Calculated properties

1. pristine β-Ga2O3(010), band of the Ga-O stretch of O bonded to Ga and Mo (one mode per cell) at the reacting site after the step MoO2Cl2 → MoO2Cl* + Cl*, 1.4 nm² cell: GGA-PBEsol (remark: other bonds also changed, which the equation doesn't show; the product may have lower forms) average length of the stretching bonds 1.886 angstrom
2. (101)-oriented alpha-cristobalite SiO2 with 4.9 Q3 Si-OH surface sites per nm², band of the O-H stretch of hydrogen-bonded OH bonded to Si (the higher in wavenumber of 2 such; one mode per cell) at the reacting site after the step Mg-O-H* + Hf(NMe2)4 → Mg-O-Hf(NMe2)3* + HNMe2 (earlier: MgCp2 binds at O-H and loses Cp as CpH, then H2O replaces the grafted group's Cp with OH, releasing CpH), 1.6 nm² cell: rev-vdW-DF2 (remark: the product may have lower forms) average length of the stretching bonds 0.986 angstrom
3. β-Si3N4(0001) with surface densities of 6.0 nm⁻² for NH2 and 6.0 nm⁻² for NH, band of the antisymmetric N-H stretch of weakly hydrogen-bonded NH2 bonded to Si (one mode per cell) at the reacting site before the step N-H* + SiCl4 → N-SiCl3* + HCl, 1.5 nm² cell: r2SCAN+rVV10 average length of the stretching bonds 1.011 angstrom, k∥ (Cartesian, interatomic, along the bond) 41.9 eV/Å², H-bond contact distance between H and N 2.24 angstrom
4. Si(110) slab with H atoms on the remaining surface sites, band of the antisymmetric Si-Cl stretch of Cl bonded to Si (2 modes per cell) at the reacting site after the step SiCl4(g) → SiCl3* + Cl* (at two bonded surface atoms (bare Si and bare Si)), 1.3 nm² cell: GGA-PBEsol (remark: the product may have lower forms) average length of the stretching bonds 2.053 angstrom